formula	system	functional	remark	E^f (q = 0) [eV]
one added water molecule (whole or as two hydroxyls) in amorphous InGaZnO4	at a site beside a void where it rests at charge 0 as two hydroxyls, with O bonded to Ga at 1.96 Å, Zn at 2.12 Å, In at 2.40 Å, and O bonded to Ga at 1.98 Å, Zn at 1.99 Å, Fermi level at the conduction band minimum, against water vapour	DFT (r2SCAN)	a learned potential made the glass; not checked against measurements, and a related check on crystals missed; without dispersion; one site in one model	-1.06